First-principles data

| Crystal | System | Method | Remark | Activation barrier from the adsorbed reactant [eV] |
|---|---|---|---|---|
| surface reaction Rh(CH2CHCH2)(CO)2_ads → Rh(CH2CHCH2)(CO)_ads + CO_ads on Rh(111) with an O precoverage of 7.9 × 10¹⁴ atoms/cm² | 1.01 nm² of surface per periodic cell | rev-vdW-DF2 | this method missed its lab check on clean surfaces' barriers; the layer rearranges into a higher form than its reference, and a lower one may exist; the saddle has no imaginary mode on a rigid slab; the search may have missed a lower arrangement of the layer | 0.55 |
| reaction SiH3Cl* → SiH3* + Cl* on Si-terminated CoSi2(111) precovered with 1.3 iPr-amd per nm² | 1.49 nm² cell, iPr-amd: N,N'-diisopropylacetamidinate | RPBE//rev-vdW-DF2 | the reactant is unbound in this method, so this means little | 1.43 |
| elementary step (CH3)3CNH2* → CH3C(CH2)(CH3)NH2* + H* over Ru(0001) in the presence of 1.3 adsorbed PhEt molecules per nm² | 1.59 nm² cell, PhEt: ethylbenzene | rev-vdW-DF2 | this method missed its lab check on clean surfaces' barriers | 0.68 |
| dissociation of adsorbed SiH3CH3 into adsorbed CH3 and SiH3 on the Si-terminated (111) surface of C54 TiSi2 carrying 10.3 Cl atoms per nm² | 1.36 nm² of surface per periodic cell | rev-vdW-DF2 | this method missed its lab check on clean surfaces' barriers; the surface itself rearranges; the layer rearranges into a lower form than its reference; the layer has a lower arrangement that the search missed; the barrier may be too high, as the path starts above the reactants' lowest state; counts from the reactant's rearranged layer; the top may be too high, as its layer is in a higher form than the reactant's; may include a further rebuilding of the surface | 2.73 |